First-principles data

When an atomically thin sheet of PtSSe (R-3m) (1-layer-thick film) is calculated with rVV10, the cleavage energy is 0.47 J/m².

When a sheet of RuI3 (R-3) (5 layers) is calculated with optB88-vdW, the cleavage energy is 0.32 J/m².

When an atomically thin sheet of Br₃CaTl (P2₁/m) (1-layer-thick film) is calculated with rVV10, the cleavage energy is 0.31 J/m².

When an atomically thin sheet of MoS₃TeW (Cm) (2-layer slab) is calculated with rev-vdW-DF2, the cleavage energy is 0.43 J/m².

We ran rev-vdW-DF2 on an atomically thin sheet of Hf₂S₈SnZr (Pm) (1-layer-thick film) and found that its cleavage energy is 0.30 J/m².

We ran HSE06+D3 on a sheet of HfTiS2Se2 (C2/m) (4 layers) and found that its cleavage energy is 0.28 J/m².

We ran rVV10 on a sheet of UNI (P4/nmm) (2 layers) and found that its cleavage energy is 0.38 J/m².

When an atomically thin sheet of H₃HgP (P2₁/m) (3-layer slab) is calculated with r2SCAN+rVV10, the cleavage energy is 0.31 J/m².

We ran rVV10 on an atomically thin sheet of Bi₂Ge₂S₅ (P-3m1) (2-layer slab) and found that its cleavage energy is 0.37 J/m².

We ran rev-vdW-DF2 on a sheet of Sn3PtS8 (P2/m) (2 layers) and found that its cleavage energy is 0.31 J/m².

We ran HSE06+D3 on an atomically thin sheet of S₂Sn (R-3m) (1-layer-thick film) and found that its cleavage energy is 0.21 J/m².

When an atomically thin sheet of PtS₆SnZr (Cm) (1-layer-thick film) is calculated with rVV10, the cleavage energy is 0.39 J/m².